{"formula": "diamond cubic silicon", "sg": "Fd3̄m", "case": "Coᵢ-Zn_Si complex, charge 0, spin 1/2, about Cs symmetry, nucleus: Si with 4 Si at 2.36 to 2.39 Å and 1 Co at 2.84 Å, 2.84 Å from the atom with the most spin", "xc": "DFT-HSE06", "remark": "the ground state is unsure; may be spin-contaminated; the isotropic part lacks core polarization", "²⁹Si principal hyperfine coupling constant (smallest in magnitude) [MHz]": -17.5, "²⁹Si hyperfine parameter A2 (principal values ordered by magnitude) [MHz]": -18.5, "²⁹Si A-tensor eigenvalue of greatest magnitude [MHz]": -21.4}
{"formula": "4H-silicon carbide", "case": "complex formed by vanadium substituting for Si and F substituting for C, 4H polytype, charge -1, spin 3/2, on the hexagonal site of Si and the quasi-cubic site of C, about Cs symmetry, nucleus: Si with 4 C at 1.84 to 1.91 Å, 3.08 Å from the atom with the most spin, mean of 2 alike", "xc": "DFT-HSE06", "remark": "the isotropic part lacks core polarization", "²⁹Si principal hyperfine coupling constant (smallest in magnitude) [MHz]": -12.8, "²⁹Si hyperfine parameter A2 (principal values ordered by magnitude) [MHz]": -13.4, "²⁹Si A-tensor eigenvalue of greatest magnitude [MHz]": -14.3}
{"formula": "alpha-quartz silicon dioxide", "sg": "P3₂21", "case": "S_O-Ge_Si complex, charge +1, spin 1/2, about C1 symmetry, nucleus: Si with 3 O at 1.58 to 1.59 Å and 1 S at 2.18 Å, 2.18 Å from the atom with the most spin", "xc": "DFT-HSE06", "remark": "the isotropic part lacks core polarization", "²⁹Si principal hyperfine coupling constant (smallest in magnitude) [MHz]": 19.5, "²⁹Si hyperfine parameter A2 (principal values ordered by magnitude) [MHz]": 19.7, "²⁹Si A-tensor eigenvalue of greatest magnitude [MHz]": 21.0}